Calculated properties

When free holes in tellurobismuthite (Bi$_2$Te$_3$) is calculated with r2SCAN + spin-orbit coupling (remark: The undoped crystal's own electrons and holes change the coefficient by 10 μV/K or more up to 10¹⁹ per cm³ at 300 K, up to 10²⁰ at 600 K and up to 10²⁰ at 900 K, and the second set's often at heavier doping and lower temperature too. Those values hang on the gap, and on giving electrons and holes the same relaxation time. r2SCAN usually makes a gap too narrow. HSE06 gives these bands a gap of 0.09 eV), the absolute Seebeck coefficient S(T = 900 K) at doping level N = 1e+18 cm⁻³ is 15 μV K⁻¹.

When CB electrons in CsGaS$_2$-mC16 is calculated with HSE06 + spin-orbit coupling, the absolute Seebeck coefficient S(T = 900 K) at doping level N = 1e+21 cm⁻³ is -138 μV K⁻¹.

When free holes in rhombohedral ordered In$_{0.5}$Ga$_{2.5}$As$_2$ [R3m, #160] is calculated with HSE06 + spin-orbit coupling, the absolute Seebeck coefficient S(T = 900 K) at doping level N = 1e+20 cm⁻³ is 0 μV K⁻¹.

We ran HSE06 + spin-orbit coupling on electrons in BaCu2P4 [Fddd] and found that its absolute Seebeck coefficient S(T = 900 K) at doping level N = 1e+19 cm⁻³ is -5 μV K⁻¹.

We ran HSE06 + spin-orbit coupling on electrons in BaPbO3 [Imma] and found that its absolute Seebeck coefficient S(T = 900 K) at doping level N = 1e+18 cm⁻³ is -111 μV K⁻¹.

When free holes in monoclinic La$_3$Si$_3$Cl$_2$ [C2/m, #12] is calculated with HSE06 + spin-orbit coupling, the absolute Seebeck coefficient S(T = 900 K) at doping level N = 1e+18 cm⁻³ is -19 μV K⁻¹, the absolute Seebeck coefficient S(T = 900 K) at doping level N = 1e+19 cm⁻³ is -19 μV K⁻¹ and the absolute Seebeck coefficient S(T = 900 K) at doping level N = 1e+21 cm⁻³ is -28 μV K⁻¹.

We ran r2SCAN + spin-orbit coupling on electrons in Mg5Te4Se [P3m1] and found that its absolute Seebeck coefficient S(T = 900 K) at doping level N = 1e+18 cm⁻³ is -442 μV K⁻¹, its absolute Seebeck coefficient S(T = 900 K) at doping level N = 1e+19 cm⁻³ is -245 μV K⁻¹ and its absolute Seebeck coefficient S(T = 900 K) at doping level N = 1e+20 cm⁻³ is -71 μV K⁻¹.

We ran r2SCAN + spin-orbit coupling on CB electrons in monoclinic BaCaAlF$_7$ (barium calcium aluminum fluoride) [P2/c, #13] and found that its absolute Seebeck coefficient S(T = 900 K) at doping level N = 1e+18 cm⁻³ is -554 μV K⁻¹, its absolute Seebeck coefficient S(T = 900 K) at doping level N = 1e+19 cm⁻³ is -357 μV K⁻¹ and its absolute Seebeck coefficient S(T = 900 K) at doping level N = 1e+20 cm⁻³ is -171 μV K⁻¹.

We ran HSE06 + spin-orbit coupling on free holes in tetragonal Ba$_2$Sc$_2$O$_5$ (barium scandium oxide) [P4/mmm, #123] and found that its absolute Seebeck coefficient S(T = 900 K) at doping level N = 1e+18 cm⁻³ is 761 μV K⁻¹, its absolute Seebeck coefficient S(T = 900 K) at doping level N = 1e+19 cm⁻³ is 563 μV K⁻¹, its absolute Seebeck coefficient S(T = 900 K) at doping level N = 1e+20 cm⁻³ is 367 μV K⁻¹ and its absolute Seebeck coefficient S(T = 900 K) at doping level N = 1e+21 cm⁻³ is 185 μV K⁻¹.

When free holes in tetragonal KH$_4$F$_5$ [I4$_1$/a, #88] is calculated with HSE06 + spin-orbit coupling (remark: The holes are so heavy that they may hop rather than move in bands, which the calculation assumes), the absolute Seebeck coefficient S(T = 900 K) at doping level N = 1e+18 cm⁻³ is 994 μV K⁻¹, the absolute Seebeck coefficient S(T = 900 K) at doping level N = 1e+19 cm⁻³ is 796 μV K⁻¹, the absolute Seebeck coefficient S(T = 900 K) at doping level N = 1e+20 cm⁻³ is 597 μV K⁻¹ and the absolute Seebeck coefficient S(T = 900 K) at doping level N = 1e+21 cm⁻³ is 399 μV K⁻¹.

When free holes in 51R-SiC is calculated with r2SCAN + spin-orbit coupling, the absolute Seebeck coefficient S(T = 900 K) at doping level N = 1e+18 cm⁻³ is 741 μV K⁻¹, the absolute Seebeck coefficient S(T = 900 K) at doping level N = 1e+19 cm⁻³ is 543 μV K⁻¹, the absolute Seebeck coefficient S(T = 900 K) at doping level N = 1e+20 cm⁻³ is 346 μV K⁻¹ and the absolute Seebeck coefficient S(T = 900 K) at doping level N = 1e+21 cm⁻³ is 159 μV K⁻¹.

When holes in GeAsSe [C2/m] is calculated with HSE06 + spin-orbit coupling, the absolute Seebeck coefficient S(T = 900 K) at doping level N = 1e+18 cm⁻³ is 573 μV K⁻¹, the absolute Seebeck coefficient S(T = 900 K) at doping level N = 1e+19 cm⁻³ is 458 μV K⁻¹, the absolute Seebeck coefficient S(T = 900 K) at doping level N = 1e+20 cm⁻³ is 265 μV K⁻¹ and the absolute Seebeck coefficient S(T = 900 K) at doping level N = 1e+21 cm⁻³ is 98 μV K⁻¹.

We ran HSE06 + spin-orbit coupling on holes in Na2MgPb [P63/mmc] and found that its absolute Seebeck coefficient S(T = 900 K) at doping level N = 1e+20 cm⁻³ is 7 μV K⁻¹.

When free holes in trigonal ZnS (zinc sulfide) [P3m1, #156] is calculated with r2SCAN + spin-orbit coupling, the absolute Seebeck coefficient S(T = 900 K) at doping level N = 1e+18 cm⁻³ is 727 μV K⁻¹, the absolute Seebeck coefficient S(T = 900 K) at doping level N = 1e+19 cm⁻³ is 529 μV K⁻¹, the absolute Seebeck coefficient S(T = 900 K) at doping level N = 1e+20 cm⁻³ is 333 μV K⁻¹ and the absolute Seebeck coefficient S(T = 900 K) at doping level N = 1e+21 cm⁻³ is 153 μV K⁻¹.

When electrons in TlHP2O7 [P21/c] is calculated with r2SCAN + spin-orbit coupling, the absolute Seebeck coefficient S(T = 900 K) at doping level N = 1e+21 cm⁻³ is -47 μV K⁻¹.

We ran r2SCAN + spin-orbit coupling on CB electrons in hexagonal GeSb$_4$Te$_7$ (remark: The undoped crystal's own electrons and holes change the coefficient by 10 μV/K or more up to 10¹⁸ per cm³ at 300 K, up to 10¹⁹ at 600 K and up to 10²⁰ at 900 K, and the second set's often at heavier doping and lower temperature too. Those values, of which some even have their sign reversed, hang on the gap, and on giving electrons and holes the same relaxation time. r2SCAN usually makes a gap too narrow. HSE06 gives these bands a gap of 0.10 eV) and found that its absolute Seebeck coefficient S(T = 900 K) at doping level N = 1e+20 cm⁻³ is -153 μV K⁻¹.

We ran HSE06 + spin-orbit coupling on CB electrons in hexagonal GeSb$_2$Te$_4$ and found that its absolute Seebeck coefficient S(T = 900 K) at doping level N = 1e+18 cm⁻³ is 18 μV K⁻¹.

We ran r2SCAN + spin-orbit coupling on CB electrons in trigonal Bi$_4$GeTe$_6$S [P-3m1, #164] (remark: The undoped crystal's own electrons and holes change the coefficient by 10 μV/K or more up to 10¹⁹ per cm³ at 300 K, up to 10¹⁹ at 600 K and up to 10²⁰ at 900 K, and the second set's often at heavier doping and lower temperature too. Those values hang on the gap, and on giving electrons and holes the same relaxation time. r2SCAN can close a real gap. HSE06 gives these bands a gap of 0.06 eV) and found that its absolute Seebeck coefficient S(T = 900 K) at doping level N = 1e+18 cm⁻³ is -36 μV K⁻¹ and its absolute Seebeck coefficient S(T = 900 K) at doping level N = 1e+19 cm⁻³ is -52 μV K⁻¹.

We ran r2SCAN + spin-orbit coupling on CB electrons in rhombohedral ordered BiSbTe$_{1.5}$Se$_{1.5}$ [R3m, #160] (remark: The undoped crystal's own electrons and holes change the coefficient by 10 μV/K or more up to 10¹⁹ per cm³ at 300 K, up to 10¹⁹ at 600 K and up to 10²⁰ at 900 K, and the second set's often at heavier doping and lower temperature too. Those values, of which some even have their sign reversed, hang on the gap, and on giving electrons and holes the same relaxation time. r2SCAN usually makes a gap too narrow. HSE06 gives these bands a gap of 0.06 eV) and found that its absolute Seebeck coefficient S(T = 900 K) at doping level N = 1e+18 cm⁻³ is 31 μV K⁻¹ and its absolute Seebeck coefficient S(T = 900 K) at doping level N = 1e+19 cm⁻³ is 10 μV K⁻¹.

When electrons in Bi4As2S3 [P-3m1] is calculated with HSE06 + spin-orbit coupling, the absolute Seebeck coefficient S(T = 900 K) at doping level N = 1e+18 cm⁻³ is 28 μV K⁻¹ and the absolute Seebeck coefficient S(T = 900 K) at doping level N = 1e+19 cm⁻³ is 9 μV K⁻¹.

When CB electrons in monoclinic TlBe$_2$F$_5$ (thallium beryllium fluoride) [C2/c, #15] is calculated with HSE06 + spin-orbit coupling, the absolute Seebeck coefficient S(T = 900 K) at doping level N = 1e+21 cm⁻³ is -72 μV K⁻¹.

When free holes in orthorhombic SbN$_2$F$_5$ [Immm, #71] is calculated with HSE06 + spin-orbit coupling (remark: The holes are so heavy that they may hop rather than move in bands, which the calculation assumes), the absolute Seebeck coefficient S(T = 900 K) at doping level N = 1e+18 cm⁻³ is 855 μV K⁻¹, the absolute Seebeck coefficient S(T = 900 K) at doping level N = 1e+19 cm⁻³ is 656 μV K⁻¹, the absolute Seebeck coefficient S(T = 900 K) at doping level N = 1e+20 cm⁻³ is 458 μV K⁻¹ and the absolute Seebeck coefficient S(T = 900 K) at doping level N = 1e+21 cm⁻³ is 256 μV K⁻¹.

When free holes in orthorhombic Rb$_2$Pd$_3$S$_4$ (rubidium palladium sulfide) [Fmmm, #69] is calculated with HSE06 + spin-orbit coupling, the absolute Seebeck coefficient S(T = 900 K) at doping level N = 1e+18 cm⁻³ is 772 μV K⁻¹, the absolute Seebeck coefficient S(T = 900 K) at doping level N = 1e+19 cm⁻³ is 574 μV K⁻¹, the absolute Seebeck coefficient S(T = 900 K) at doping level N = 1e+20 cm⁻³ is 375 μV K⁻¹ and the absolute Seebeck coefficient S(T = 900 K) at doping level N = 1e+21 cm⁻³ is 176 μV K⁻¹.

We ran HSE06 + spin-orbit coupling on free holes in monoclinic C$_4$H$_{14}$Li$_2$O$_{12}$P$_4$ [C2/c, #15] and found that its absolute Seebeck coefficient S(T = 900 K) at doping level N = 1e+18 cm⁻³ is 789 μV K⁻¹, its absolute Seebeck coefficient S(T = 900 K) at doping level N = 1e+19 cm⁻³ is 590 μV K⁻¹, its absolute Seebeck coefficient S(T = 900 K) at doping level N = 1e+20 cm⁻³ is 392 μV K⁻¹ and its absolute Seebeck coefficient S(T = 900 K) at doping level N = 1e+21 cm⁻³ is 192 μV K⁻¹.